Rb3RhF6 (P-1) was studied in HSE06, where its calculated widest gap near the Fermi level equals 4.741 eV and its calculated gap between filled and empty levels equals 4.741 eV.